Calculated properties

Formula & Space group & Method & Calculated absorption threshold measured from the band-gap energy [eV] & Direct absorption edge (α = 10 μm⁻¹) [eV] & α_dir(589 nm) [per μm] & Theoretical maximum power conversion efficiency of a 0.5 μm thick solar cell from direct absorption [%] \\
\hline
Ag2(SH)Cl & P4mm & r2SCAN+rVV10 shifted to the HSE06 gap & 1.61 & 4.21 & 0.00 & 0.0 \\
AgBi2InS5 & #36 & r2SCAN shifted to the HSE06 gap & 0.54 & 2.86 & 0.28 & 12.7 \\
Rb2C6O4Br2·2H2O & #14 & r2SCAN+rVV10 shifted to the HSE06 gap & 0.04 & 3.10 & 0.00 & 12.3 \\
La2BiRhO6 & P21/c & r2SCAN shifted to the HSE06 gap & 0.15 & 2.96 & 0.00 & 7.2 \\